Calculated properties

amorphous phase of InGaZnO4 (270 K/ps quench), In atom (bonded to 5 O; 2.20 Å from the defect) at an O vacancy holding one H (charge -1; as H on metal; the missing O was bonded to 1 In, 1 Ga and 2 Zn; nearest metals Ga at 1.9 Å, In at 2.2 Å, Zn at 2.2 Å, Zn at 2.7 Å and Zn at 3.6 Å) by HSE06 on r2SCAN geometries (remark: such values missed their lab check, which had only other elements; a learned potential made the glass; it may ionize in a larger cell; metals trap two of the electrons, and in HSE06 such forms are almost never as stable as charge +1) → C_Q(¹¹⁵In) -353 MHz